PBE0-D3(BJ)/SMD//B3LYP-D4 gives water attack facilitated by HF(aq) on the SiN_x model cluster Si(NH<sub>2</sub>)<sub>2</sub>(OH)-NHSiH<sub>3</sub> with rupture of the Si–N bond (plus 3 explicit H2O, etchant conc. 1 M, proceeding associatively) (remark: this method missed its lab check; the change with temperature is unreliable; probably overstates the barrier, as another protonated group would leave first; ωB97M-V's Si-N barriers are far below those from measured etch rates) a log10 of the Eyring rate per bond in s⁻¹ (80 °C, 1 mol/L of etchant) of 3.5.
LC-ωPBE-D3(BJ)/SMD//B3LYP-D4 predicts that the aqueous cleavage of the Si-O bond of SiF3-OSiF3 (a cluster model of SiO2) by OH⁻ (3 further explicit waters, etchant at 1 mol/L, associative path) (remark: this method missed its lab check; the change with temperature is unreliable) has a log10 of the Eyring rate per bond in s⁻¹ (80 °C, 1 mol/L of etchant) of 5.2.
PBE0-D3(BJ)/SMD//B3LYP-D4 gives OH⁻ attack on a Ge(OH)-OGeOH cluster representing GeO with Ge–O bond rupture in aqueous medium (plus 3 explicit H2O, etchant conc. 1 M, proceeding associatively) (remark: this method missed its lab check; the change with temperature is unreliable) a log10 of the Eyring rate per bond in s⁻¹ (80 °C, 1 mol/L of etchant) of 2.5.
PBE0-D3(BJ)/SMD//B3LYP-D4 predicts that aqueous-phase Si–N bond cleavage by H2O in the silicon nitride model cluster Si(NH<sub>2</sub>)<sub>2</sub>(OH)-NHSiH<sub>3</sub> (4 additional explicit water molecules, pure water, associative mechanism) (remark: this method missed its lab check; the change with temperature is unreliable; ωB97M-V's Si-N barriers are far below those from measured etch rates) has a log10 of the Eyring rate per bond in s⁻¹ (80 °C, in pure water) of 3.2 and a log10 of the Eyring rate per bond in s⁻¹ (160 °C, in pure water) of 3.2.
LC-ωPBE-D3(BJ)/SMD//B3LYP-D4 predicts that the aqueous cleavage of the Ge-Se bond of GeH2(OH)-SeGeH3 (a cluster model of GeSe) by H3PO4 (3 further explicit waters, etchant at 1 mol/L, direct path with no adduct) (remark: this method missed its lab check; the change with temperature is unreliable; rough, as its top isn't a saddle) has a log10 of the Eyring rate per bond in s⁻¹ (80 °C, 1 mol/L of etchant) of -0.8 and a log10 of the Eyring rate per bond in s⁻¹ (160 °C, 1 mol/L of etchant) of -0.3.
r2SCAN-D4/SMD//B3LYP-D4 gives Ge–O bond cleavage in Ge(GeH<sub>3</sub>)<sub>3</sub>–OH (germanium cluster model) by H<sub>3</sub>PO<sub>4</sub> in aqueous solution (plus 3 explicit H2O, etchant conc. 1 M, proceeding associatively) (remark: this method missed its lab check; rough, as its top isn't a saddle) a log10 of the Eyring rate per bond in s⁻¹ (25 °C, 1 mol/L of etchant) of 3.7.
r2SCAN-D4/SMD//B3LYP-D4 gives water-induced Zr–N bond breaking at an oxidized zirconium nitride surface under aqueous conditions (cluster model: ZrF<sub>3</sub>-NH<sub>2</sub>) (extra explicit H2O: 3, medium: pure water, reaction: hydrolysis) (remark: this method missed its lab check; the change with temperature is unreliable; the metal has fewer neighbors than in many solids, so may react far more easily than its film; the metal may hold too few waters; ωB97M-V's barriers on metals are below measured ones) a log10 of the Eyring rate per bond in s⁻¹ (80 °C, in pure water) of 5.8 and a log10 of the Eyring rate per bond in s⁻¹ (160 °C, in pure water) of 7.0.
ωB97M-V/C-PCM//B3LYP-D4 predicts that H<sub>3</sub>PO<sub>4</sub>-mediated Si–O bond scission in aqueous SiF<sub>3</sub>-OTi(OH)<sub>3</sub> (a molecular model of titanium silicate) (plus 3 explicit H2O, etchant conc. 1 M, proceeding associatively) (remark: this method missed its lab check; the change with temperature is unreliable; the vibrations don't confirm a saddle; the metal has fewer neighbors than in many solids, so may react far more easily than its film; the metal may hold too few waters; forms with a further bridge, which can be much lower, were left out) has a log10 of the Eyring rate per bond in s⁻¹ (80 °C, 1 mol/L of etchant) of 4.6 and a log10 of the Eyring rate per bond in s⁻¹ (160 °C, 1 mol/L of etchant) of 4.2.
LC-ωPBE-D3(BJ)/SMD//B3LYP-D4 predicts that acid hydrolysis of the Si-C bond of Si(OH)<sub>3</sub>-CH<sub>2</sub>F by H<sub>3</sub>O⁺ in water (cluster model of an as-deposited or plasma-treated low-k film) (plus 3 explicit H2O, etchant conc. 1 M, proceeding associatively) (remark: this method missed its lab check; the change with temperature is unreliable; probably too high, as the hydronium must stay beside the bond) has a log10 of the Eyring rate per bond in s⁻¹ (80 °C, 1 mol/L of etchant) of -17.4 and a log10 of the Eyring rate per bond in s⁻¹ (160 °C, 1 mol/L of etchant) of -13.5.
PBE0-D3(BJ)/SMD//B3LYP-D4 gives Ge–Si oxidation by H<sub>2</sub>O<sub>2</sub>(aq) in SiGe modeled as the GeH<sub>2</sub>(SiH<sub>3</sub>)-SiH<sub>3</sub> cluster (oxidation in a single concerted step, etchant 1 M, no additional explicit water) (remark: this method missed its lab check; the change with temperature is unreliable; another saddle is lower in this method; ωB97M-V's barriers for Ge and SiGe are far above those from measured etch rates) a log10 of the Eyring rate per bond in s⁻¹ (80 °C, 1 mol/L of etchant) of -12.5.
PBE0-D3(BJ)/SMD//B3LYP-D4 predicts that the aqueous cleavage of the Si-O bond of Si(OH)3-OC(O)CH3 (a cluster model of deposited SiO2) by HF with H3O⁺ (3 additional explicit water molecules, 1 M preassociated etchant, associative pathway) (remark: this method missed its lab check; the change with temperature is unreliable) has a log10 of the Eyring rate per bond in s⁻¹ (80 °C, 1 mol/L of preassociated etchant) of 4.0.
r2SCAN-D4/SMD//B3LYP-D4 predicts that In–As oxidation by H<sub>2</sub>O<sub>2</sub>(aq) in InAs modeled as the In(OH)<sub>2</sub>(H<sub>2</sub>O)-AsH<sub>2</sub> cluster (microsolvated by 4 additional H2O, c(etchant) = 1 mol/L, oxidation in multiple steps) (remark: this method missed its lab check; the change with temperature is unreliable; B3LYP-D4 and ωB97M-V disagree, so the saddle may be misplaced; the metal has fewer neighbors than in many solids, so may react far more easily than its film; the metal may hold too few waters; ωB97M-V's barriers on metals are below measured ones) has a log10 of the Eyring rate per bond in s⁻¹ (80 °C, 1 mol/L of etchant) of 2.3.
ωB97M-V/C-PCM//B3LYP-D4 gives the aqueous reaction of water with the GaN model cluster Ga(OH)F(H<sub>2</sub>O)-NHGa(OH)<sub>2</sub>(H<sub>2</sub>O) that breaks the Ga–N bond (extra explicit H2O: 3, medium: pure water, reaction: hydrolysis) (remark: this method missed its lab check; the change with temperature is unreliable; the metal has fewer neighbors than in many solids, so may react far more easily than its film; the metal may hold too few waters; ωB97M-V's barriers on metals are below measured ones; forms with a further bridge, which can be much lower, were left out) a log10 of the Eyring rate per bond in s⁻¹ (80 °C, in pure water) of 5.7 and a log10 of the Eyring rate per bond in s⁻¹ (160 °C, in pure water) of 5.2.
r2SCAN-D4/SMD//B3LYP-D4 gives In–P oxidation by H<sub>2</sub>O<sub>2</sub>(aq) in InP modeled as the In(OH)<sub>2</sub>(H<sub>2</sub>O)-PH<sub>2</sub> cluster (stepwise oxidation mechanism, +1 explicit H2O, 1 M etchant) (remark: this method missed its lab check; the change with temperature is unreliable; the metal has fewer neighbors than in many solids, so may react far more easily than its film; the metal may hold too few waters; ωB97M-V's barriers on metals are below measured ones) a log10 of the Eyring rate per bond in s⁻¹ (80 °C, 1 mol/L of etchant) of 2.5.
r2SCAN-D4/SMD//B3LYP-D4 predicts that the aqueous cleavage of the Ga-O bond of Ga(OH)2(H2O)-OIn(OH)2(H2O) (a cluster model of an oxide of In, Ga, Zn or Sn, such as IGZO or ITO) by H2O2 (keeping its O-O bond) (3 additional explicit water molecules, 1 M etchant, pathway in which the metal first binds the incoming group) (remark: this method missed its lab check; the change with temperature is unreliable; the metal has fewer neighbors than in many solids, so may react far more easily than its film; the metal may hold too few waters; ωB97M-V's barriers on metals are below measured ones; forms with a further bridge, which can be much lower, were left out) has a log10 of the Eyring rate per bond in s⁻¹ (80 °C, 1 mol/L of etchant) of 7.1.
PBE0-D3(BJ)/SMD//B3LYP-D4 gives In(OH)<sub>2</sub>(H<sub>2</sub>O)–OIn(OH)<sub>2</sub>(H<sub>2</sub>O) + H<sub>3</sub>O⁺(aq) (In–O acid hydrolysis, In<sub>2</sub>O<sub>3</sub> cluster model) (3 more waters included explicitly, 1 mol dm⁻³ etchant, proceeds by hydrolysis) (remark: this method missed its lab check; the change with temperature is unreliable; the metal has fewer neighbors than in many solids, so may react far more easily than its film; the metal may hold too few waters; ωB97M-V's barriers on metals are below measured ones; forms with a further bridge, which can be much lower, were left out) a log10 of the Eyring rate per bond in s⁻¹ (80 °C, 1 mol/L of etchant) of 6.0 and a log10 of the Eyring rate per bond in s⁻¹ (160 °C, 1 mol/L of etchant) of 7.4.
PBE0-D3(BJ)/SMD//B3LYP-D4 gives the aqueous cleavage of the Sn-O bond of SnF3-OSn(OH)3 (a cluster model of SnO2) by acid hydrolysis with H3O⁺ (3 further explicit waters, etchant at 1 mol/L, hydrolysis) (remark: this method missed its lab check; the change with temperature is unreliable; the metal has fewer neighbors than in many solids, so may react far more easily than its film; the metal may hold too few waters; ωB97M-V's barriers on metals are below measured ones; forms with a further bridge, which can be much lower, were left out) a log10 of the Eyring rate per bond in s⁻¹ (80 °C, 1 mol/L of etchant) of 4.0 and a log10 of the Eyring rate per bond in s⁻¹ (160 °C, 1 mol/L of etchant) of 5.6.
PBE0-D3(BJ)/SMD//B3LYP-D4 predicts that the aqueous cleavage of the Ge-Si bond of Ge(OH)2-Si on an edge of a ten-atom cage cut from silicon and capped with H, as on a (100) face, with Si elsewhere (a cluster model of SiGe) by F⁻ (plus 3 explicit H2O, etchant conc. 1 M, proceeding associatively) (remark: this method missed its lab check; the change with temperature is unreliable; ωB97M-V's barriers for Ge and SiGe are far above those from measured etch rates) has a log10 of the Eyring rate per bond in s⁻¹ (80 °C, 1 mol/L of etchant) of -6.1.
PBE0-D3(BJ)/SMD//B3LYP-D4 gives aqueous scission of the Si-Si bond in Si(OH)F-Si by HF together with H<sub>3</sub>O⁺ on the edge of a 10-atom silicon cage terminated with H, a cluster model of Si (100) (3 additional explicit water molecules, 1 M preassociated etchant, associative pathway) (remark: this method missed its lab check; the change with temperature is unreliable) a log10 of the Eyring rate per bond in s⁻¹ (80 °C, 1 mol/L of preassociated etchant) of -2.2.
ωB97M-V/SMD//B3LYP-D4 gives the aqueous cleavage of the Hf-O bond of Hf(OH)3-OZr(OH)3 (a cluster model of doped or mixed HfO2) by F⁻ (3 additional explicit water molecules, 1 M etchant, pathway in which the metal first binds the incoming group) (remark: this method missed its lab check; the metal has fewer neighbors than in many solids, so may react far more easily than its film; the metal may hold too few waters; ωB97M-V's barriers on metals are below measured ones; forms with a further bridge, which can be much lower, were left out) a log10 of the Eyring rate per bond in s⁻¹ (25 °C, 1 mol/L of etchant) of 2.9.
r2SCAN-D4/SMD//B3LYP-D4 predicts that the aqueous cleavage of the Si-C bond of Si(OH)<sub>3</sub>-CF<sub>3</sub> (a cluster model of a low-k film, as made or after a plasma) by OH⁻ (plus 3 explicit H2O, etchant conc. 1 M, proceeding associatively) (remark: this method missed its lab check; the change with temperature is unreliable) has a log10 of the Eyring rate per bond in s⁻¹ (80 °C, 1 mol/L of etchant) of 5.5.
r2SCAN-D4/SMD//B3LYP-D4 gives the H<sub>3</sub>O⁺-assisted aqueous reaction of H<sub>3</sub>PO<sub>4</sub> with the low-k SiOCH model cluster Si(CH<sub>3</sub>)<sub>2</sub>(OH)-OSi(OH)<sub>3</sub> that breaks the Si–O bond (3 additional explicit water molecules, 1 M preassociated etchant, associative pathway) (remark: this method missed its lab check; the change with temperature is unreliable) a log10 of the Eyring rate per bond in s⁻¹ (80 °C, 1 mol/L of preassociated etchant) of -2.9 and a log10 of the Eyring rate per bond in s⁻¹ (160 °C, 1 mol/L of preassociated etchant) of -1.9.
ωB97M-V/C-PCM//B3LYP-D4 gives the Y–O scission reaction between HCl and a water-solvated yttrium silicate cluster (Y(OH)<sub>2</sub>(H<sub>2</sub>O)-OSi(OH)<sub>3</sub>) (explicit solvation by 3 extra waters, 1 molar etchant in preassociated form, bond from metal to entering group formed first) (remark: this method missed its lab check; the change with temperature is unreliable; the metal has fewer neighbors than in many solids, so may react far more easily than its film; the metal may hold too few waters; ωB97M-V's barriers on metals are below measured ones; forms with a further bridge, which can be much lower, were left out) a log10 of the Eyring rate per bond in s⁻¹ (80 °C, 1 mol/L of preassociated etchant) of 7.2.
PBE0-D3(BJ)/SMD//B3LYP-D4 predicts that the scission of the germanium–oxygen bond in Ge(OH)<sub>3</sub>-OSiH<sub>3</sub> (a molecular model for the oxide of SiGe) by H<sub>3</sub>PO<sub>4</sub> in water (etchant at 1 mol/L, no additional explicit waters, associative path) (remark: this method missed its lab check; the change with temperature is unreliable) has a log10 of the Eyring rate per bond in s⁻¹ (80 °C, 1 mol/L of etchant) of 5.0 and a log10 of the Eyring rate per bond in s⁻¹ (160 °C, 1 mol/L of etchant) of 4.6.